Ga₄AsP₃ [P4̄3m], P antisite on the As site, at the defect's most favorable μ limit by r2SCAN with HSE06 band edges → formation energy at the VBM for charge state 0 -0.01 eV
In₃Ho(1 1 1) [Pm3̄m], In3Ho termination above In3Ho by r²SCAN → workfunction 4.03 eV